Simulation summary

Formula & Space group & System & Method & Remark & Result \\
\hline
zirconium diboride (ZrB2) & P6/mmm & Au_{B} center & PBEsol on r2SCAN geometries & not checked against measurements; may not be converged with the cell's size & heat of solution of gold (references: bulk Au and bulk B) 4.82 eV \\
am-HfO2 with a surface OH concentration of 6.7 per nm² & - & C atom (bonded to 3 H and N) of intact adsorbed MeNH2, coverage 0.84 per nm² & PBEsol ΔSCF on r2SCAN+rVV10 geometries & its lab check passed, but had no case like this; one small patch, and a learned potential made the glass & C 1s BE (vs. E_vac of the adsorbate-free surface, one-point calibration to experiment) 290.70 eV \\
β-Si3N4(0001) (NH2: 6.0 nm⁻², NH: 6.0 nm⁻²) & - & etch step (*N)GeF3 + HF(g) → *NH + GeF4(g) (HF breaking the last Ge-N back bond; once the site has reacted with 2 HF; Ge in place of the reacting Si atom; the site also has a dative bond to *NH; the site also has a dative bond to *NH2), 1.50 nm² cell & rev-vdW-DF2//r2SCAN+rVV10 & not checked against measurements; other bonds change too; the by-product is still bonded; the reference surface relaxed to a lower form & reaction energy before product desorption (relative to isolated reactants) -0.83 eV; desorption energy of the gas-phase product 1.39 eV \\
surface step Al(CH3)2Cl(ads) → Al(CH3)Cl(ads) + CH3(ads) on Al/Rh-terminated RhAl(110) with a preadsorbed CH2CHCH2 coverage of 3.0 nm⁻² & - & 1.01 nm² cell & rev-vdW-DF2 & the barrier may be too high, as the path starts above the reactants' lowest state & transition-state Al–C bond length for the bond being broken 2.64 Å; imaginary frequency of the transition state (magnitude, rigid slab) 22 1/cm; transition-state net Bader charge of the adsorbate 0.22 e; E_ZPE(TS) − E_ZPE(IS) 0.02 eV \\
parallel-plate capacitor of wurtzite-type Al0.67Sc0.33N(0001) with both Pt(111) plates grounded & - & 8 cation planes thick, ordered alloy with zigzag chains of the rarer cation, fcc Pt strained to fit the film, single domain, with In in place of all the outermost cations at its top interface, polarized away from the top interface, at the interface that the polarization points toward & r2SCAN+rVV10 & not checked against measurements; an interface reacted & surface density of contacts between the film's Al and the electrode's Pt 10.9 per nm²; d_min(Al_film–Pt_electrode) 2.52 Å; average length of interfacial contacts between Al atoms of the film and Pt atoms of the electrode 2.69 Å; surface density of contacts between the film's Sc and the electrode's Pt 14.5 per nm²; d_min(Sc_film–Pt_electrode) 2.69 Å; average length of interfacial contacts between Sc atoms of the film and Pt atoms of the electrode 3.15 Å \\
Cd/1H-WSe2 free-standing monolayer with a four-Se vacancy cluster made of two adjacent empty columns (one Cd atom) & - & - & r2SCAN+rVV10 & this method missed its lab check & Eb at the lowest-energy site, relative to the free atom (positive = bound) 0.98 eV; transition-state energy relative to the isolated atom, for passage through the sheet 0.34 eV; E_f at the lowest-energy site (μ_Cd = bulk Cd) 0.35 eV; formation energy of the pass-through transition state, referenced to bulk Cd 1.67 eV; energy relative to an adatom on the pristine sheet at its deepest site -0.75 eV; energy at the top of the pass-through path measured from the adatom state on the pristine monolayer 0.57 eV \\
Mo(CO)6 adsorbed on H-terminated 4H-SiC(0001), with one H on each top Si atom & - & coverage 1.02 per nm², intact & ωB97M-V//r2SCAN+rVV10 & not checked against measurements & adsorption energy (negative if bound) -0.37 eV \\
bare TiO2-terminated tetragonal SrTiO3(001) after adsorption of 5.0 HBr per nm² & - & removal of one surface atom as H2O(g), 1.21 nm² cell & r2SCAN+rVV10 & not checked against measurements; a rebuilt layer, which a real surface needn't reach; an upper bound & E_rem, lowest value among the sites found, any ligands sourced from the surface 1.37 eV \\